Task: estimate the PET-OMat-S (machine-learned potential) result for Hf4Zr2TiCrN4 in Imm2 (remark: doubtful: the cell and its end members may not have kept one structure).
Answer: energy of mixing ΔE_mix (reference states: Hf2ZrTiN2 and Hf2ZrCrN2, both in space group Amm2) 7.986 meV/atom